Calculated properties

compound  space group  system  experiment  functional  remark  calculated largest gap near EF [eV]  calculated ε(lowest unoccupied) − ε(highest occupied) [eV]
NaBiTi2O6  P4mm  -  Na0.5Bi0.5TiO3 (alloy, R3c): optical gap = 3.03 eV (ceramic, direct-gap Tauc extrapolation, UV-visible Tauc plot)  DD-RSH-CAM  -  4.901  4.901
InLaF6  Fm-3m, #225  -  -  DFT-HSE06  -  8.150  8.150
Zn8S5Se3  R3m, #160  neutral V_Zn (site 4 of 8), supercell of 48 atoms  -  DFT-HSE06  doubtful: the run may have ended in a false, metastable or unconverged electronic or spin state  2.354  0.000
double perovskite Ba2YSbO6  Fm-3m  -  -  rMS-RPBEl  -  4.383  4.383